formula	space group	theory	magnetic moment per atom [Bohr magnetons per atom]
Cs2RbCoF5	P4/mbm	PBE+U	0.33